Calculated properties

ScHf3Zr3 [P63/m] | DFT (r2SCAN) | DOS at E_F: 0.62 per eV per atom